{"formula": "LiEuGdSe3", "sg": "C2/m", "xc": "HSE06", "computed energy band gap [eV]": 0.94}